Crystal  Symmetry  System  Method  Change of the net moment by a vacancy [μB]
MnMg7O8  Fm-3m  neutral missing manganese atom  r²SCAN+U  3